Formula & Symmetry & Method & Remark & Energy of mixing from Sc2InAl2N5 and Sc2InGa2N5 in the Imm2 structure [meV/atom] \\
\hline
Sc$_2$InAlGaN$_5$ & Imm2 & DFT (PBE) & doubtful: it includes the strain energy of another functional's geometry & 4.074 \\